Compound & Symmetry & Theory & Remark & Energy of mixing from NiPt and CoPt in the C2/m structure [meV/atom] \\
\hline
CoNi$_{3}$Pt$_{4}$ & P1 & HSE & doubtful: it includes the strain energy of another functional's geometry & -17.37 \\
Co$_{3}$NiPt$_{4}$ & P1 & HSE & doubtful: it includes the strain energy of another functional's geometry & -16.70 \\